DFT results

Within RPBE + transition-state theory with r²SCAN vibrations, CuAl intermetallic (space group C2/m) (Al excess of 0.2 at.%, monoclinic cell setting with β = 125°) (remark: the same calculation in r2SCAN missed its lab check on diffusion in compounds; leaves out a mechanism that could be faster; a lower path may exist) is found to have a Arrhenius activation energy at 300 °C of the net-transport (not tracer) diffusivity of Al (along a) of 1.56 eV, a log10 of the net-transport (not tracer) diffusivity of Al in cm²/s at 100 °C (along a) of -21.2, a log10 of the net-transport (not tracer) diffusivity of Al in cm²/s at 300 °C (along a) of -15.2 and a log10 of the net-transport (not tracer) diffusivity of Al in cm²/s at 400 °C (along a) of -13.1.